Be6NiZn (space group R-3m), (11-20) surface, 9.2 Å film
functional: HSE12
density of states within about 0.2 eV of the Fermi level: 0.205 states/eV per atom

tetragonal Pd3NiCu2 (110) (space group P4/mmm, No. 123), film thickness 6.2 Å
functional: rev-vdW-DF2+SOC
work function: 5.25 eV

orthorhombic La2Au4ZnGa3 (space group C222, No. 21), zirconium-for-lanthanum substitution, on 1 of 6 sublattice sites
functional: DFT-r2SCAN
substitution energy: 2.15 eV

tetragonal CaTi2Ga4 (space group I4/mmm, No. 139)
functional: PBEsol+DMFT
largest lasting moment of a d shell in the paramagnet: 0.336 μB
largest instantaneous moment of a d shell: 1.676 μB
mass enhancement of the quasiparticles: 1.220

tetragonal MgLa2Y (100) (space group I-4m2, No. 119), film thickness 9.9 Å
functional: r2SCAN+rVV10
density of states within about 0.2 eV of the Fermi level: 1.474 states/eV per atom

Y2Fe3Si (space group P63/mmc), (10-10) surface, 13.2 Å film
functional: HISS
remark: doubtful: it includes the strain energy of another functional's geometry
surface energy: 0.76 J/m²

tetragonal SrCu4As2 (space group P42/mnm, No. 136), neutral vacancy on the copper sublattice, 28-atom supercell, elemental reference states
functional: DFT-r2SCAN
formation energy: 0.43 eV

monoclinic lanthanum orthotantalate (space group P21/c, No. 14), tungsten-for-tantalum substitution, on 1 of 4 sublattice sites
functional: DFT-PBEsol
computed widest gap near the Fermi level: 2.972 eV
computed gap between filled and empty levels: 0.000 eV